Formula, Space group, Case, Functional, Remark, "ΔP_min, lowest principal value of the transition-state elastic dipole tensor less the orientational average of the ground-state one (P > 0 for expansion) [eV]", "Middle eigenvalue of ΔP = P_saddle − ⟨P_ground state⟩, with ⟨ ⟩ the average over orientations (positive for lattice expansion) [eV]", Largest principal value of the saddle-point elastic dipole tensor relative to the orientationally averaged ground-state dipole tensor (positive for lattice expansion) [eV]
cubic CaF2, -, "interstitial silicon diffusion, path: the lowest for long-range travel, charge 0", HSE06, a rival form or path lies close; not checked against measurements, -4.5, -1.4, 8.6
cubic Sc2O3, Ia-3, "La migration by the vacancy mechanism, path: the lowest for long-range travel, on Sc's site, paired with a vacancy of Sc, charge -3", r2SCAN, a rival form or path lies close; not checked against measurements, -8.6, -7.7, 3.0